Computed values

Compound; Space group; System; Functional; Remark; Result
Sc5SbAs3S; Imm2; -; DFT-PBEsol; -; calculated electronic band gap 0.00 eV
francium potassium chloride (FrKCl2); R-3m; -; r2SCAN+D3(BJ); -; conduction-band effective mass 0.40 m_e
calcium indium vanadium fluoride (CaInVF6); P312; neutral Li interstitial defect, 27-site supercell; DFT-PBEsol; doubtful; total spin magnetic moment of the cell 7 μ_B
InGa6As7; R3; neutral Ga vacancy (site 2 of 2), 28-atom cell, from the pure elements; DFT-r2SCAN; doubtful; formation energy E_f 3.83 eV